formula	system	functional	remark	result
bixbyite In$_{2}$O$_{3}$	As$_{O}$, overall spin moment 1 μB when the defect charge is +2, 0 μB when it is +1	r2SCAN	it has rearranged away from the named sites; one charge is never the lowest (negative U)	ΔQ (+2/+1) 2.49 amu^½ Å; largest shift in atomic position between the relaxed +2 and +1 charge states 0.11 Å
Rh(111) (clean surface)	O atom (bonded to 3 Rh of the surface) of the adsorbed product of the step OMe* → O* + CH3* (earlier: OMe is adsorbed alone), adsorption density 1.01 nm⁻²	PBEsol ΔSCF on r2SCAN+rVV10 geometries	the product may have lower forms	O 1s BE (vs. E$_{F}$, one-point calibration to experiment) 530.12 eV